First-principles data

monoclinic O$_4$PbPt [No. 10], at the lattice parameters of SnPtO$_4$ by HSE06 hybrid DFT => calculated E$_g$^dir 2.217 eV
TaRuAs [F-43m] by PET-OMat-S (machine-learned potential) => v$_L$ (polycrystal) 4.670 km/s, isotropic aggregate V$_S$ 2.087 km/s, θ$_D$ from elastic constants 268.5 K
rhombohedral BiFeLa$_3$ [No. 160], biaxial ε$_∥$ = +1%, (0001) plane by r2SCAN meta-GGA (remark: without LO-TO splitting) => top zone-centre optical mode 132 cm^-1
KBeP [P-6m2] by GW (G₀W₀@r2SCAN) => calculated band-gap energy 2.31 eV
cubic GaH$_4$Rb [No. 216], at the lattice parameters of CsGaH$_4$ by GAM (remark: without LO-TO splitting) => top zone-centre optical mode 1731 cm^-1
Co2Ni3Cu [P4/mmm] by r2SCAN meta-GGA => volume per atom 10.7 A^3/atom
orthorhombic perovskite bismuth indate [No. 33] by PBEsol0 => calculated E$_g$^dir 4.921 eV
rhombohedral La$_3$N$_2$ [No. 166] by r2SCAN+D3(BJ) => density ρ 6.507 g/cm3, average nearest-neighbor distance ⟨d$_{NN}$⟩ 2.516 Å, unit-cell edge length a 3.678 Å, length of lattice vector c 29.06 Å, mean first-shell distance at the La site 2.583 Å
RbSnInBr5Cl [P1] by HSE06 hybrid DFT (remark: doubtful: the cells may differ in a second way, such as a distortion that only some of them made, so their differences needn't come from the stated change) => conduction-band effective mass 0.85 mₑ
orthorhombic ordered Cs$_{0.5}$Li$_{0.5}$CuBr$_2$ [No. 23] by DFT (PBEsol) => isotropic aggregate V$_S$ 1.009 km/s, θ$_D$ from elastic constants 107.3 K
SrCaO4 [C2/m] by DD-PBE0+SOC => calculated band-gap energy 5.95 eV
tetragonal MoPd$_4$ [No. 87], +3% (001) biaxial strain, out-of-plane dimension fixed by SCAN => electronic DOS in a window of about ±0.2 eV centered on the Fermi energy 0.812 states/eV per atom
monoclinic Br$_2$CdCl$_2$K$_2$ [No. 12] by DFT (PBEsol) (remark: without LO-TO splitting) => top zone-centre optical mode 231 cm^-1
monoclinic I$_4$LiSc [No. 10] by optB88-vdW => ΔE$_f$ -1.70 eV atom⁻¹
4H-zinc(II) sulfide [No. 186], uniaxial [0001] strain of +1.6% by DFT (PBEsol) => lowest zone-center optical phonon frequency (negative if imaginary) 49.53 cm^-1, mean phonon thermal conductivity κ$_{ph}$ at a temperature of 300 K 33.60 W/(m·K), 300 K lattice thermal conductivity (LTC) transverse to the c axis 33.97 W/(m·K), c-axis lattice thermal conductivity at 300 K 32.87 W/(m·K), isotopically pure lattice thermal conductivity κ$_{pure}$ at 300 K, averaged over x, y and z 37.40 W/(m·K); vs experiment: unstrained ZnS (F-43m): thermal conductivity = 27.2 W/(m K) (298 K, multispectral-grade CVD); unstrained ZnS (phase not stated): thermal conductivity = 27 W/(m K) (polycrystal, CVD, multispectral grade); unstrained ZnS (wurtzite, P63mc): thermal conductivity = 27 W/(m K) (in the basal plane)
K2GeCl6 [I4/m], +4.5% shear strain between [100] and [001] by r2SCAN meta-GGA (remark: without LO-TO splitting) => top zone-centre optical mode 315 cm^-1
monoclinic ordered GeBiTe$_{0.5}$Se$_{2.5}$ [No. 8] by MACE-MPA-0+D3(BJ) (machine-learned potential) => bulk modulus K 28 GPa
orthorhombic CuPt$_2$Zn [No. 47] by MACE-MPA-0 (machine-learned potential) => volume per atom 14.2 A^3/atom
trigonal ordered Mg$_{0.25}$Zn$_{0.75}$Se$_{0.75}$Te$_{0.25}$ [No. 156] by MACE-MPA-0 (machine-learned potential) => volume per atom 26.1 A^3/atom
orthorhombic Ge$_2$MgS$_2$Se [No. 71] by r2SCAN meta-GGA => volume per atom 20.1 A^3/atom
trigonal Hf$_2$O$_9$PbSr$_3$ [No. 164] by DFT-LDA => ΔE$_f$ -3.11 eV atom⁻¹
orthorhombic thallium(I) orthovanadate [No. 44] by HSE06 hybrid DFT => calculated E$_g$^dir 3.815 eV
monoclinic Ga$_2$PtRh$_3$ [No. 10] by DFT (PBEsol) => bulk modulus K 236 GPa
orthorhombic InV$_5$ [No. 65] by HSE06 hybrid DFT => electronic DOS in a window of about ±0.2 eV centered on the Fermi energy 0.521 states/eV per atom
trigonal Cd$_2$MgS$_6$Zn$_3$ [No. 156] by r2SCAN meta-GGA => ΔE$_f$ -1.02 eV atom⁻¹
ScCuTe2 [P-421m] by r2SCAN meta-GGA (remark: doubtful) => orientationally averaged electronic relative permittivity ε$_r$,∞ 13.82, directionally averaged long-wavelength refractive index 3.718
orthorhombic MoNb$_3$Ru$_2$ [No. 65], +1.5% (001) biaxial strain, out-of-plane dimension fixed by LAK => electronic DOS in a window of about ±0.2 eV centered on the Fermi energy 0.632 states/eV per atom
cubic F$_6$MgTa [No. 225] by PET-OMat-S (machine-learned potential) => volume per atom 16.0 A^3/atom
V2Cu3Pd3 [C222] by r2SCAN meta-GGA (remark: not the ground state) => electronic DOS in a window of about ±0.4 eV centered on the Fermi energy 0.753 states/eV per atom, spin polarisation of the electronic states near the Fermi level 51.78 %, frequency of the highest optical mode at Γ in the computed cell 261.3 cm^-1, maximum atom-resolved spin moment 1.780 μB
cubic AlSc$_3$ [No. 221] by DFT-LDA => volume per atom 20.1 A^3/atom
trigonal Al$_2$BGaSb$_4$ [No. 156] by HSE06 hybrid DFT (remark: doubtful: it includes the strain energy of another functional's geometry) => ΔE$_f$ 0.03 eV atom⁻¹
Ca3SbIBr2 [P4/mmm] by optB88-vdW => conduction-band effective mass 0.34 mₑ